Task: estimate the r2SCAN+U+rVV10 result for Rb3Fe2Br2Cl7 in C2/m.
Answer: highest magnetic moment on any atom 3.94 μB, μ_0M_s 0.00 T and energy change from FM to the most stable non-FM ordering -96 meV per magnetic atom

Q: What does r2SCAN+U give for MgNi2(BO3)2 in P2/m?
A: The highest magnetic moment on any atom is 1.72 μB, the μ_0M_s is 0.00 T and the energy change from FM to the most stable non-FM ordering is -5 meV per magnetic atom.

Task: estimate the r2SCAN result for Pd2Ta4O13 in P-1 (remark: the magnetic order is undecided).
Answer: highest magnetic moment on any atom 0.20 μB, μ_0M_s 0.02 T, magnitude of the spin polarisation P at the Fermi energy 70 % and energy change from FM to the most stable non-FM ordering 1 meV per magnetic atom

Task: estimate the r2SCAN+U result for Ba3NiRuSbO9 in P-3m1.
Answer: highest magnetic moment on any atom 1.73 μB, μ_0M_s 0.00 T and energy change from FM to the most stable non-FM ordering -15 meV per magnetic atom

Task: estimate the r2SCAN result for VMnB2 in Pmc21.
Answer: highest magnetic moment on any atom 2.41 μB, μ_0M_s 0.68 T and magnitude of the spin polarisation P at the Fermi energy 38 %

Q: What does r2SCAN+U give for F$_5$MnV in C2/c, no. 15?
A: The highest magnetic moment on any atom is 4.19 μB, the μ_0M_s is 0.00 T and the energy change from FM to the most stable non-FM ordering is -1 meV per magnetic atom.

Q: What does r2SCAN give for Mn$_{24}$Na$_5$O$_{48}$ in P4/m, no. 83?
A: The highest magnetic moment on any atom is 2.98 μB, the μ_0M_s is 0.00 T, the magnitude of the spin polarisation P at the Fermi energy is 0.0 % and the energy change from FM to the most stable non-FM ordering is -32 meV per magnetic atom.

Task: estimate the r2SCAN+U result for KTi2F7 in C2.
Answer: highest magnetic moment on any atom 0.69 μB, μ_0M_s 0.00 T and energy change from FM to the most stable non-FM ordering -22 meV per magnetic atom

Task: estimate the PBE result for MnSiY in P4/nmm, no. 129.
Answer: highest magnetic moment on any atom 2.00 μB, μ_0M_s 0.40 T, magnitude of the spin polarisation P at the Fermi energy 52 % and energy change from FM to the most stable non-FM ordering 2 meV per magnetic atom

Q: What does r2SCAN give for Ag2NiPdF6 in R-3?
A: The highest magnetic moment on any atom is 1.64 μB and the μ_0M_s is 0.00 T.

Task: estimate the r2SCAN+U result for F$_9$V$_2$ in R-3, no. 148 (remark: the magnetic order is undecided).
Answer: highest magnetic moment on any atom 1.51 μB and μ_0M_s 0.06 T

Q: What does r2SCAN give for B$_2$CoLaRu$_2$ in Cmmm, no. 65?
A: The highest magnetic moment on any atom is 0.72 μB, the μ_0M_s is 0.00 T, the magnitude of the spin polarisation P at the Fermi energy is 0.0 % and the energy change from FM to the most stable non-FM ordering is -9 meV per magnetic atom.

Q: What does r2SCAN+U+rVV10 give for ClCoI in I2$_1$2$_1$2$_1$, no. 24?
A: The highest magnetic moment on any atom is 2.54 μB, the μ_0M_s is 0.00 T and the energy change from FM to the most stable non-FM ordering is -25 meV per magnetic atom.

Q: What does r2SCAN give for Cl$_{11}$Cu$_2$Li$_7$ in P-1, no. 2?
A: The highest magnetic moment on any atom is 0.58 μB, the μ_0M_s is 0.00 T and the energy change from FM to the most stable non-FM ordering is -7 meV per magnetic atom.

Q: What does r2SCAN+U give for F$_7$NiRh in P-1, no. 2?
A: The highest magnetic moment on any atom is 1.75 μB, the μ_0M_s is 0.35 T and the energy change from FM to the most stable non-FM ordering is 1 meV per magnetic atom.

Task: estimate the PBE result for MnNi3C in Pm-3m.
Answer: highest magnetic moment on any atom 4.00 μB, μ_0M_s 1.15 T, magnitude of the spin polarisation P at the Fermi energy 75 % and energy change from FM to the most stable non-FM ordering 32 meV per magnetic atom

Q: What does r2SCAN give for Bi$_3$Sm$_5$ in P6$_3$/mcm, no. 193 (remark: 4f moments left out)?
A: The highest magnetic moment on any atom is 0.11 μB, the μ_0M_s is 0.02 T, the magnitude of the spin polarisation P at the Fermi energy is 10 % and the energy change from FM to the most stable non-FM ordering is 5 meV per magnetic atom.

Q: What does r2SCAN+U give for F$_6$NaV$_2$ in P312, no. 149 (remark: the magnetic order is undecided)?
A: The highest magnetic moment on any atom is 2.18 μB, the μ_0M_s is 0.50 T and the energy change from FM to the most stable non-FM ordering is 0.0 meV per magnetic atom.

Task: estimate the PBE result for CoN$_2$W in P6$_3$/mmc, no. 194.
Answer: highest magnetic moment on any atom 1.98 μB, μ_0M_s 0.00 T, magnitude of the spin polarisation P at the Fermi energy 0.0 % and energy change from FM to the most stable non-FM ordering -115 meV per magnetic atom

Task: estimate the r2SCAN result for BHg$_2$Sc$_6$ in P-3m1, no. 164.
Answer: highest magnetic moment on any atom 0.06 μB, μ_0M_s 0.04 T, magnitude of the spin polarisation P at the Fermi energy 23 % and energy change from FM to the most stable non-FM ordering 2 meV per magnetic atom

Task: estimate the PBE result for Co$_3$In$_2$S$_2$ in R-3m, no. 166.
Answer: highest magnetic moment on any atom 0.14 μB, μ_0M_s 0.05 T, magnitude of the spin polarisation P at the Fermi energy 37 % and energy change from FM to the most stable non-FM ordering 1 meV per magnetic atom

Task: estimate the r2SCAN result for Tl2MnSe4 in I-42d.
Answer: highest magnetic moment on any atom 4.21 μB, μ_0M_s 0.00 T and energy change from FM to the most stable non-FM ordering -35 meV per magnetic atom

Task: estimate the r2SCAN+rVV10 result for ReCl5 in I4/m.
Answer: highest magnetic moment on any atom 1.07 μB, μ_0M_s 0.00 T and energy change from FM to the most stable non-FM ordering -17 meV per magnetic atom

Q: What does r2SCAN give for LiV5O8 in Pmna?
A: The highest magnetic moment on any atom is 1.50 μB, the μ_0M_s is 0.00 T and the energy change from FM to the most stable non-FM ordering is -31 meV per magnetic atom.